{"formula": "barium tin oxide Ba₃SnO", "sg": "Imma", "case": "P_O, 25% P doping", "xc": "HSE06", "calculated widest band gap in the vicinity of the Fermi level [eV]": 0.235, "calculated highest occupied to lowest unoccupied eigenvalue gap [eV]": 0.000}
{"formula": "Cs2AgAuCl6", "sg": "I4/mmm", "case": "(100) surface, 10.8 Å film", "xc": "HISS+SOC", "ionization energy [eV]": 7.43}
{"formula": "Mg-Hf-Bi compound MgHfBi", "case": "slab model of the (100) surface, approximately 11 Å in thickness, {110}-oriented in the parent tetragonal frame, aluminum in place of the outermost magnesium", "xc": "HISS", "density of states within about 0.2 eV of the Fermi energy [states/eV per atom]": 0.356}
{"formula": "Ba2IrNiO6", "sg": "Fm-3m", "case": "Co substituting for Ni, 1 in 4", "xc": "r2SCAN", "remark": "doubtful: two programs disagree under PBEsol", "total spin magnetic moment of the cell [Bohr magnetons]": 21, "maximum site-projected spin moment [Bohr magnetons]": 2.836}
{"formula": "Zr-Cu-Ga compound ZrCu₂Ga", "sg": "P6₃/mmc", "case": "(101̄0)-oriented surface, film thickness 7.2 Å", "xc": "LDA", "work function [eV]": 4.19}
{"formula": "MgCu2In", "sg": "Fm-3m", "case": "(110) surface, 6.6 Å film", "xc": "HSE06", "work function [eV]": 4.32}
{"formula": "Sc₂HfNiCu₂Al₃(0 1 0) surface", "sg": "Amm2", "case": "film thickness 12.0 Å", "xc": "HSE06", "work function [eV]": 3.58}
{"formula": "Sn₃Ge₃Si₂", "sg": "Pmm2", "case": "Pb_Sn (next to 4 Si), on 1 of 12 sublattice sites", "xc": "PBEsol", "energy of substitution [eV]": 0.67}